At the r2SCAN ΔSCF on r2SCAN+rVV10 geometries level, a surface In atom (bonded to 5 O, and to O of the adsorbate; 1.3 Å below the adsorbate-free surface's top heavy atom; one of 3 alike) beside the adsorbed product of the step OH* + H2O2 → OOH* + H2O on hydroxylated bixbyite In2O3(111) surface with 3.4 bridging OH groups per nm² (0.56 nm⁻² coverage) (remark: its calibration, in a metal, may not carry over; the product may have lower forms) shows a BE(In 3d5/2) relative to E_vac of the surface prior to adsorption (single-line experimental calibration) of 448.68 eV. At the PBEsol ΔSCF on r2SCAN+rVV10 geometries level, an In atom (bonded to 3 Co of the surface) of reacted InCl3 (split into In (on Co) and 3 × Cl (on Co)) on clean (0001) surface of cobalt (1.19 nm⁻² coverage) (remark: its lab check passed, but had no case like this; its calibration, in a metal, may not carry over; other products may be lower) shows an EB(In 3d5/2) (EF = 0, calibrated to one experimental line) of 443.89 eV.